Simulation summary

r2SCAN meta-GGA gives rhombohedral Ga3Al5As8 (space group #160) an E_form of -0.57 eV atom⁻¹.